Simulation summary

## AlF3, recoiling F atom, α-AlF3 structure, struck atom bonded to 2 Al, 176-atom cell, T = 0 K, recoil about 3° from the reverse of one bond vector, 29° off the nearest bond vector, 57° to the c axis, passing 0.8 Å from the F atom 5.0 Å ahead, one 39.1 eV recoil run
r2SCAN molecular dynamics results
E_kin of the PKA at 342.76 fs: 0.02 eV

## Sb2Te3, recoiling Sb atom, tetradymite-type (R-3m), 6-fold Te coordination of the PKA, 140 atoms, 0 K, r2SCAN+rVV10 lattice constants, PKA direction [-0.84 1 -0.16 -0.28] in four-index hexagonal notation, 14° from the nearest PKA→neighbour bond vector, passing 0.8 Å from the Te atom 3.1 Å along its path, one run with E_PKA = 10.9 eV
r2SCAN molecular dynamics results
E_kin of the PKA at 80.01 fs: 0.63 eV
E_kin of the PKA at 119.51 fs: 0.12 eV
E_kin of the PKA at 174.31 fs: 0.18 eV
E_kin of the PKA at 255.75 fs: 0.82 eV
E_kin of the PKA at 383.25 fs: 0.02 eV
E_kin of the PKA at 578.25 fs: 0.12 eV